crystal & space group & method & result \\
\hline
ordered KTl2LaSe0.25S2.75 & No. 6 & r2SCAN+rVV10 & largest acousto-optic figure of merit for longitudinal sound 678.40 10⁻¹⁵ s³/kg; largest Brillouin figure n⁷p²/ρv 3464 10⁻⁹ m² s/kg; change of the mean refractive index with pressure 88.26 10⁻³ per GPa \\
Li3PbBi3ZnCl16 & P2 & r2SCAN+rVV10 & largest acousto-optic figure of merit for longitudinal sound 12.30 10⁻¹⁵ s³/kg; largest Brillouin figure n⁷p²/ρv 317.6 10⁻⁹ m² s/kg; change of the mean refractive index with pressure 13.65 10⁻³ per GPa \\
orthorhombic MgSiN2 & Pna21 & r2SCAN+rVV10 & largest acousto-optic figure of merit for longitudinal sound 0.43 10⁻¹⁵ s³/kg; largest Brillouin figure n⁷p²/ρv 19.9 10⁻⁹ m² s/kg; change of the mean refractive index with pressure -1.55 10⁻³ per GPa; largest stress-optic coefficient 2.24 per TPa \\
ordered Cs0.5K0.5I & No. 227 & r2SCAN+rVV10 & largest acousto-optic figure of merit for longitudinal sound 34.41 10⁻¹⁵ s³/kg; largest Brillouin figure n⁷p²/ρv 274.9 10⁻⁹ m² s/kg; change of the mean refractive index with pressure 38.64 10⁻³ per GPa \\
La4As2O4S5 & No. 1 & r2SCAN+rVV10 & largest acousto-optic figure of merit for longitudinal sound 234.40 10⁻¹⁵ s³/kg; largest Brillouin figure n⁷p²/ρv 6489.4 10⁻⁹ m² s/kg; change of the mean refractive index with pressure 23.28 10⁻³ per GPa; largest stress-optic coefficient 62.31 per TPa \\
Zn3InAlO6 & No. 160 & r2SCAN & largest acousto-optic figure of merit for longitudinal sound 1.44 10⁻¹⁵ s³/kg; largest Brillouin figure n⁷p²/ρv 28.8 10⁻⁹ m² s/kg; change of the mean refractive index with pressure -2.45 10⁻³ per GPa; largest stress-optic coefficient 5.07 per TPa \\
Ca9Sn3Si4O16I8 & P1 & r2SCAN+rVV10 & largest acousto-optic figure of merit for longitudinal sound 67.87 10⁻¹⁵ s³/kg; largest Brillouin figure n⁷p²/ρv 779 10⁻⁹ m² s/kg \\
monoclinic zirconia & - & r2SCAN+rVV10 & largest acousto-optic figure of merit for longitudinal sound 3.22 10⁻¹⁵ s³/kg; largest Brillouin figure n⁷p²/ρv 231 10⁻⁹ m² s/kg; change of the mean refractive index with pressure 2.63 10⁻³ per GPa; largest stress-optic coefficient 11.79 per TPa \\
Ca3SiO4I2 & P-1 & r2SCAN+rVV10 & largest acousto-optic figure of merit for longitudinal sound 16.61 10⁻¹⁵ s³/kg; largest Brillouin figure n⁷p²/ρv 296 10⁻⁹ m² s/kg \\
InO & I4/mmm & r2SCAN+rVV10 & largest acousto-optic figure of merit for longitudinal sound 83.18 10⁻¹⁵ s³/kg; largest Brillouin figure n⁷p²/ρv 3276 10⁻⁹ m² s/kg; change of the mean refractive index with pressure -13.78 10⁻³ per GPa; largest stress-optic coefficient 24.4 per TPa \\
In4SeS3 & R3m & r2SCAN+rVV10 & largest acousto-optic figure of merit for longitudinal sound 1006.1 10⁻¹⁵ s³/kg; largest Brillouin figure n⁷p²/ρv 1816.4 10⁻⁹ m² s/kg; change of the mean refractive index with pressure 65.73 10⁻³ per GPa; largest stress-optic coefficient 113.33 per TPa \\